Calculated properties

When La2Rh2Al in C2/c, #15 is calculated with r²SCAN, the shear modulus μ is 18.2 GPa, the Young modulus is 51.0 GPa, the Poisson's ratio σ is 0.40, the crystallographic density Dx is 7.62 g/cm3, the inverse volume compressibility is 87.1 GPa and the universal anisotropy is 2.0.

We ran r2SCAN+U+rVV10 on FeC4O4·2H2O in R-3, #148 and found that its shear modulus μ is 11.2 GPa, its Young modulus is 30.6 GPa, its Poisson's ratio σ is 0.37, its crystallographic density Dx is 1.86 g/cm3, its inverse volume compressibility is 36.8 GPa and its universal anisotropy is 3.4.

When ordered Sr0.5Ca1.5Sn in Pmc2_1, #26 is calculated with r²SCAN, the shear modulus μ is 20.4 GPa, the Young modulus is 50.7 GPa, the Poisson's ratio σ is 0.24, the crystallographic density Dx is 3.67 g/cm3, the inverse volume compressibility is 32.3 GPa and the universal anisotropy is 0.23.

When Ba8Sr2Zn in Immm, #71 is calculated with r²SCAN, the shear modulus μ is 5.2 GPa, the Young modulus is 13.3 GPa, the Poisson's ratio σ is 0.27, the crystallographic density Dx is 3.42 g/cm3, the inverse volume compressibility is 9.4 GPa and the universal anisotropy is 2.1.

We ran r²SCAN on Sr2TaO4 in I4/mmm, #139 and found that its shear modulus μ is 66.7 GPa, its Young modulus is 174 GPa, its Poisson's ratio σ is 0.30, its crystallographic density Dx is 6.85 g/cm3, its inverse volume compressibility is 145 GPa and its universal anisotropy is 0.61.

When Ti5CuSb2 in I4/mcm, #140 is calculated with r²SCAN, the shear modulus μ is 61.1 GPa, the Young modulus is 157 GPa, the Poisson's ratio σ is 0.29, the crystallographic density Dx is 6.53 g/cm3, the inverse volume compressibility is 122 GPa and the universal anisotropy is 0.55.

When ZrPd6Zn in P4/mmm, #123 is calculated with r²SCAN, the shear modulus μ is 56.0 GPa, the Young modulus is 152 GPa, the Poisson's ratio σ is 0.36, the crystallographic density Dx is 10.8 g/cm3, the inverse volume compressibility is 175 GPa and the universal anisotropy is 2.0.

When La2Rh2Ga in Immm is calculated with r²SCAN, the shear modulus μ is 20.9 GPa, the Young modulus is 58.3 GPa, the Poisson's ratio σ is 0.40, the crystallographic density Dx is 8.33 g/cm3, the inverse volume compressibility is 92.9 GPa and the universal anisotropy is 1.3.

When CuMn2CrO6 in P1, #1 is calculated with r2SCAN+U, the shear modulus μ is 82.8 GPa, the Young modulus is 217 GPa, the Poisson's ratio σ is 0.31, the crystallographic density Dx is 5.41 g/cm3, the inverse volume compressibility is 187 GPa and the universal anisotropy is 0.45.

When TbFeC2 in Amm2, #38 is calculated with r²SCAN, the shear modulus μ is 95.8 GPa, the Young modulus is 238 GPa, the Poisson's ratio σ is 0.24, the crystallographic density Dx is 7.92 g/cm3, the inverse volume compressibility is 149 GPa and the universal anisotropy is 0.40.

When SrNb5O8 in P4/m, #83 is calculated with r²SCAN, the shear modulus μ is 83.4 GPa, the Young modulus is 218 GPa, the Poisson's ratio σ is 0.31, the crystallographic density Dx is 6.39 g/cm3, the inverse volume compressibility is 186 GPa and the universal anisotropy is 1.3.

When ScZrCu2Sn2 in P3m1, #156 is calculated with r²SCAN, the shear modulus μ is 64.3 GPa, the Young modulus is 159 GPa, the Poisson's ratio σ is 0.24, the crystallographic density Dx is 7.33 g/cm3, the inverse volume compressibility is 99.0 GPa and the universal anisotropy is 0.16.

We ran r²SCAN on ZrCuGeAs in P4/nmm and found that its shear modulus μ is 77.3 GPa, its Young modulus is 193 GPa, its Poisson's ratio σ is 0.25, its crystallographic density Dx is 7.54 g/cm3, its inverse volume compressibility is 126 GPa and its universal anisotropy is 0.16.

We ran r2SCAN+rVV10 on Ba6Ag2Zn in Fmmm, #69 and found that its shear modulus μ is 9.5 GPa, its Young modulus is 23.9 GPa, its Poisson's ratio σ is 0.26, its crystallographic density Dx is 4.81 g/cm3, its inverse volume compressibility is 16.5 GPa and its universal anisotropy is 0.30.

When HfTi2Al5 in I4/mmm, #139 is calculated with r²SCAN, the shear modulus μ is 86.0 GPa, the Young modulus is 207 GPa, the Poisson's ratio σ is 0.21, the crystallographic density Dx is 5.17 g/cm3, the inverse volume compressibility is 118 GPa and the universal anisotropy is 0.26.

We ran r2SCAN+U on CaLaCrWO6 in Pc and found that its shear modulus μ is 71.0 GPa, its Young modulus is 189 GPa, its Poisson's ratio σ is 0.33, its crystallographic density Dx is 7.06 g/cm3, its inverse volume compressibility is 187 GPa and its universal anisotropy is 0.94.

We ran r²SCAN on YMg2Zn in F-43m, #216 and found that its shear modulus μ is 33.0 GPa, its Young modulus is 81.6 GPa, its Poisson's ratio σ is 0.24, its crystallographic density Dx is 3.89 g/cm3, its inverse volume compressibility is 51.7 GPa and its universal anisotropy is 0.80.

When Y2Pd4ZnAl3 in P-4m2 is calculated with r²SCAN, the shear modulus μ is 11.7 GPa, the Young modulus is 33.7 GPa, the Poisson's ratio σ is 0.44, the crystallographic density Dx is 6.79 g/cm3, the inverse volume compressibility is 88.6 GPa and the universal anisotropy is 23.

When NZP-type BaTi4(PO4)6 is calculated with r²SCAN, the shear modulus μ is 56.6 GPa, the Young modulus is 134 GPa, the Poisson's ratio σ is 0.18, the crystallographic density Dx is 3.23 g/cm3, the inverse volume compressibility is 63.6 GPa and the universal anisotropy is 0.68.

When ErRuGe in Pnma, #62 is calculated with r²SCAN, the shear modulus μ is 52.7 GPa, the Young modulus is 140 GPa, the Poisson's ratio σ is 0.33, the crystallographic density Dx is 10.4 g/cm3, the inverse volume compressibility is 138 GPa and the universal anisotropy is 0.34.

We ran r²SCAN on Y3Mg3PdSi2 in P-62m, #189 and found that its shear modulus μ is 53.3 GPa, its Young modulus is 130 GPa, its Poisson's ratio σ is 0.22, its crystallographic density Dx is 4.31 g/cm3, its inverse volume compressibility is 77.0 GPa and its universal anisotropy is 0.46.

We ran r²SCAN on BaCu2Si2 in Cmcm and found that its shear modulus μ is 23.6 GPa, its Young modulus is 62.4 GPa, its Poisson's ratio σ is 0.32, its crystallographic density Dx is 5.13 g/cm3, its inverse volume compressibility is 57.2 GPa and its universal anisotropy is 2.3.

When SrYIrO6 in P-31c, #163 is calculated with r²SCAN, the shear modulus μ is 37.3 GPa, the Young modulus is 97.4 GPa, the Poisson's ratio σ is 0.31, the crystallographic density Dx is 5.69 g/cm3, the inverse volume compressibility is 71.1 GPa and the universal anisotropy is 1.2.

We ran r²SCAN on Y2Ni3CuAl4 in P-4m2 and found that its shear modulus μ is 26.7 GPa, its Young modulus is 74.1 GPa, its Poisson's ratio σ is 0.39, its crystallographic density Dx is 5.30 g/cm3, its inverse volume compressibility is 112 GPa and its universal anisotropy is 0.77.